Task: estimate the B1WC result for CsRbPtH4 [#119].
Answer: calculated energy band gap 3.63 eV

Q: What does HSE06 give for Ti2NbPt [#40]?
A: The calculated energy band gap is 0.00 eV.